Calculated properties

| Crystal | System | Functional | Remark | EB(Mg 2p3/2) (adsorbate-free surface E_vac = 0, calibrated to one experimental line) [eV] |
|---|---|---|---|---|
| bare MgO(100) | surface Mg atom (bonded to 5 O, and to O of the adsorbate; 0.1 Å above the adsorbate-free surface's top heavy atom; one of 2 alike) beside intact adsorbed acetylacetone (enol), coverage 0.71 per nm² | PBEsol ΔSCF on r2SCAN+rVV10 geometries | its calibration, in a metal, may not carry over; at best metastable, as a reacted form is lower | 53.60 |